First-principles data

When Y2MgCu16 in R3m is calculated with DFT (r2SCAN), the electrons per atom (filled shells, Y 4d) is 2.2, the band centre from the Fermi level (filled shells, Y 4d) is -2.77 eV, the electrons per atom (filled shells, Cu 3d) is 9.8 and the band centre from the Fermi level (filled shells, Cu 3d) is -3.18 eV.
When Mg14ZnMnO16 in P4/mmm is calculated with r2SCAN+U, the bulk modulus is 167 GPa.